{"compound": "orthorhombic AsGaS₂Te", "space_group": "No. 44", "system": "same cell size and shape as SbGaS₂Te", "method": "DFT (r2SCAN)", "remark": "doubtful: the gap is so narrow that the bands may be crossed or inverted", "theoretical smallest direct gap [eV]": 0.138}
{"compound": "orthorhombic AsCuF₄", "space_group": "No. 65", "system": "at 6 GPa", "method": "DFT (PBE)", "volume [Å³ per atom]": 13.2}